Simulation summary

| compound | space group | system | functional | total spin population on the B atoms [electrons] | total spin population on the N atoms [electrons] | total spin population on the S atoms [electrons] |
|---|---|---|---|---|---|---|
| BN | F-43m | S on N's site next to a vacancy of B, charge -1, spin 1/2, about C3v symmetry | DFT-HSE06 | 0.06 | 0.61 | 0.33 |